P₂SiWO₈ (Pm, No. 6)
functional: rev-vdW-DF2
calculated density: 4.453 g cm⁻³
nearest-neighbor distance averaged over all atoms: 1.661 Å
a-axis length: 4.740 Å
lattice parameter b: 6.609 Å
lattice constant c: 4.893 Å
angle between the a and c axes of the conventional cell: 102.1 °

Si₈CGe₇ (C2, No. 5)
functional: GFN1-xTB (tight binding)
lowest ω_opt(Γ) (< 0 if imaginary): 83.00 cm⁻¹

Pb3Sn2TiO9 (Pm)
functional: r2SCAN
heat of formation: -1.93 eV atom⁻¹

Sr2HfRuO6 (C2/m)
functional: r2SCAN
heat of formation: -2.91 eV atom⁻¹

AlB₄P₅ (Cm, No. 8)
functional: PBEsol
remark: doubtful
hole effective mass (harmonic mean over directions): 0.343 m₀

HfTiV₂N₄ (P2/m, No. 10)
functional: MACE-MPA-0 (machine-learned potential)
G_Hill: 113.8 GPa
aggregate Young's modulus Y (VRH): 295.4 GPa
Poisson's ratio (Voigt–Reuss–Hill average): 0.298
polycrystalline P-wave velocity: 6.912 km/s
speed of sound (shear waves, polycrystal): 3.710 km/s
elastic Debye temperature θD: 579.4 K

TiCu (P6̄m2, No. 187), at 7.5 GPa
functional: LDA
electronic DOS in a window of about ±0.2 eV centered on the Fermi energy: 0.913 states/eV per atom
mean magnitude of the group velocity on the Fermi surface: 3.277 10⁵ m/s

MnI2 (P-3m1), at 4 GPa
functional: rev-vdW-DF2
remark: not the ground state
lowest ω_opt(Γ) (< 0 if imaginary): 78.19 cm⁻¹